DFT results

Calculations on ZnCoFe4O8 (R3m, No. 160) with r2SCAN yield a modulus of rigidity of 67 GPa and a Young's modulus of 179 GPa. In experiments on Co0.5Zn0.5Fe2O4 (alloy, Fd-3m), the Young's modulus is 164 GPa (polycrystal, sintered, measured density 5.19 g/cm3). With PBEsol, we obtain for CdRh2O4 (Fd-3m) a net magnetization of 0.00 μ_B/atom. Calculations on a Cs2Mo3As3(10-10) slab (P-6m2, No. 187) with r2SCAN yield an E_ad (intact NH3, r2SCAN) of -0.52 eV. With r2SCAN, we obtain for NiGaCrO4 (P4122, No. 91) a cell volume per atom of 10.1 Å³ per atom. Calculations on a GdBiCr2O8(310) slab (Imm2, No. 44) with r2SCAN+U yield a surface formation energy of 0.56 J/m^2. Calculations on a 6H-Ba3SrTa2O9(10-13) slab with r2SCAN (remark: may be polar) yield a surface formation energy of 1.02 J/m^2. Calculations on the neutral Hg vacancy in ordered Mg0.5Hg0.5Te (R3m, No. 160) (Hg-rich conditions) with r2SCAN+rVV10 yield a formation energy E_f of 1.82 eV. Calculations on Y16C28O (P1, No. 1) (spin-unpolarized) with r2SCAN yield a density ρ of 4.59 g cm⁻³, an atomization energy per atom of 6.79 eV per atom and an electronic DOS g(E_F) of 0.134 per eV per atom.